Calculated properties

| crystal | symmetry | system | method | result |
|---|---|---|---|---|
| aluminum telluride | Cc | - | strained cells' levels (r2SCAN, without spin-orbit coupling) | holes' deformation potential 1.2 eV |
| GaTiTaO6 | P42nm | - | HSE06 | computed band gap 3.5 eV |
| NdAg8Zn4 | I4/mmm | (310) surface plane | r2SCAN | surface energy 1.1 J/m2 |
| Ag3Sb | Pmmn | - | r2SCAN, from the Fermi surface | mean plasma frequency 3.31 eV |
| ErMnAl | Imma | (103) surface plane | r2SCAN | work function 3.6 eV |
| GaAlTe3 | Cc | - | HSE06 | computed band gap 1.4 eV |
| ScZr5N4 | C2/m | - | r2SCAN | net moment 0.0 μB/atom |
| Ga4GeSb2Se | I-4 | - | r2SCAN | density-of-states mass of the electrons 0.06 mₑ; density-of-states mass of the holes 0.90 mₑ; electrons' least distance to the next band, among the states near their edge 0.81 eV; electron mass in the lightest direction 0.06 mₑ; electron mass in the heaviest direction 0.08 mₑ; distance from the electrons' edge to the other spin's 0.00 eV |